Compound, Space group, System, Method, Result
GaInMnTe4, "I-4, #82", in the unit cell of MgInGaTe4, r²SCAN, lowest optical phonon at the zone centre (negative if imaginary) 52.85 cm⁻¹
SnGeC, P3m1, -, PET-OMat-S (machine-learned potential), formation energy 1.03 eV per atom